Computed values

hexagonal lead yttrium chloride PbYCl5 (P63/mmc) was studied in r2SCAN+rVV10, where its volume equals 25.7 Å³ per atom.